Calculated properties

| Compound | Symmetry | System | Method | Remark | Result |
|---|---|---|---|---|---|
| ScSbO4 | P2/c | - | DFT-LDA | doubtful | hole conductivity effective mass (directional harmonic mean) 2.470 m_e |
| rhombohedral HgBe3S3Se | R3m | - | r²SCAN | - | hole conductivity effective mass (directional harmonic mean) 0.695 m_e |
| trigonal MgCd2S3 | P3m1 | +1.2% (0001) biaxial strain | WC | - | hole conductivity effective mass (directional harmonic mean) 0.395 m_e |
| trigonal LaLuCN2O2 | P3m1 | - | GGA-PBEsol | doubtful | hole conductivity effective mass (directional harmonic mean) 1.504 m_e |
| HfTeH2 | R-3m | - | optB88-vdW | doubtful: the gap is so narrow that the bands may be inverted | hole conductivity effective mass (directional harmonic mean) 0.295 m_e |
| K2InF5 | P4/mmm | - | r²SCAN | doubtful | hole conductivity effective mass (directional harmonic mean) 3.723 m_e |
| chalcopyrite ZnSiN2 | - | - | BEEF-vdW | - | hole conductivity effective mass (directional harmonic mean) 1.213 m_e; G_Hill 119.3 GPa; modulus of elasticity (Hill average) 296.8 GPa; c11 300.4 GPa; c12 127.2 GPa |
| monoclinic BaAg2TiF8 | P2/m | - | r²SCAN | doubtful | hole conductivity effective mass (directional harmonic mean) 5.958 m_e |
| HfZr3Br8 | R3m | - | rVV10 | - | hole conductivity effective mass (directional harmonic mean) 0.634 m_e; G_Hill 20.99 GPa; modulus of elasticity (Hill average) 52.91 GPa; c11 111.0 GPa; c12 21.59 GPa |
| trigonal Cd2Zn4Se3Te3 | P3m1 | - | r²SCAN | - | hole conductivity effective mass (directional harmonic mean) 0.309 m_e |
| Ca4GeTe5 | I4/mmm | - | r²SCAN+rVV10 | - | hole conductivity effective mass (directional harmonic mean) 0.165 m_e |
| tetragonal RbAgSe | P4/nmm | - | AM05 | doubtful | hole conductivity effective mass (directional harmonic mean) 0.742 m_e |
| Zr3Pd4Sb4 | I-42m | - | MS1 | doubtful | hole conductivity effective mass (directional harmonic mean) 0.589 m_e |
| monoclinic Y4N2Br5Cl | Cm | - | GGA-PBEsol | - | hole conductivity effective mass (directional harmonic mean) 2.616 m_e; G_Hill 13.05 GPa; modulus of elasticity (Hill average) 31.97 GPa; Γ-point frequency of the computational cell's topmost phonon branch 589.0 cm^-1; ΔH_mix relative to Y2NCl3 (C2/m) and Y2NBr3 (C2/m) -1.643 meV per atom; Hill-averaged Poisson ratio 0.224 |
| monoclinic Be2Sn2P3Bi | C2 | - | TASK | - | hole conductivity effective mass (directional harmonic mean) 0.172 m_e |
| monoclinic Sr3NF3 | P21/m | - | r²SCAN | doubtful | hole conductivity effective mass (directional harmonic mean) 4.774 m_e |
| monoclinic AgP3O6 | P2/m | - | AM05 | - | hole conductivity effective mass (directional harmonic mean) 1.073 m_e |
| tetragonal Rb4TlBr5 | I4 | - | DFT-LDA | - | hole conductivity effective mass (directional harmonic mean) 0.963 m_e; Γ-point frequency of the computational cell's topmost phonon branch 111.1 cm^-1 |
| Be4SO3 | Amm2 | - | r²SCAN | - | hole conductivity effective mass (directional harmonic mean) 0.499 m_e; Γ-point frequency of the computational cell's topmost phonon branch 912.2 cm^-1; ΔH_mix relative to BeO (P42/mnm) and BeS (P42/mnm) 260.8 meV per atom |
| monoclinic Rb2LaBiTe4 | P2/m | - | mTASK | doubtful | hole conductivity effective mass (directional harmonic mean) 0.746 m_e |
| tetragonal TiPtO4 | I41md | - | SG4 | - | hole conductivity effective mass (directional harmonic mean) 1.391 m_e |
| Hg3ZnS3Te | R3m | - | r²SCAN | doubtful: the gap is so narrow that the bands may be inverted | hole conductivity effective mass (directional harmonic mean) 0.092 m_e |
| hexagonal Fr6O2IBr | P-6m2 | - | r²SCAN+D3(BJ)-ATM | doubtful | hole conductivity effective mass (directional harmonic mean) 4.191 m_e |
| monoclinic Cu2CdSiSe3Te | Cm | - | r²SCAN | - | hole conductivity effective mass (directional harmonic mean) 0.270 m_e |
| trigonal BaHfSb2O8 | P-3m1 | - | WC | - | hole conductivity effective mass (directional harmonic mean) 2.316 m_e |
| Ca2MgAl2Se6 | P1 | - | r²SCAN | doubtful | hole conductivity effective mass (directional harmonic mean) 1.819 m_e |
| monoclinic CsRbNa2BrCl3 | Cm | - | PBEsol+U | doubtful | hole conductivity effective mass (directional harmonic mean) 1.525 m_e |
| triclinic KHgBiBr3Cl3 | P1 | - | DFT-LDA | doubtful | hole conductivity effective mass (directional harmonic mean) 2.752 m_e |
| MgZn2SSeTe | P1 | - | GGA-PBEsol | doubtful | hole conductivity effective mass (directional harmonic mean) 0.576 m_e |
| monoclinic Ba2MgAl2As4 | C2/m | - | r²SCAN | - | hole conductivity effective mass (directional harmonic mean) 0.500 m_e; G_Hill 27.92 GPa; modulus of elasticity (Hill average) 70.37 GPa; Hill-averaged Poisson ratio 0.260; longitudinal acoustic velocity (polycrystalline average) 4.290 km/s |
| tetragonal Na2CdZrO4 | I-4 | - | optB86b-vdW | doubtful | hole conductivity effective mass (directional harmonic mean) 2.366 m_e |
| rhombohedral Cs4BeSb2 | R-3m | - | r²SCAN | - | hole conductivity effective mass (directional harmonic mean) 1.418 m_e |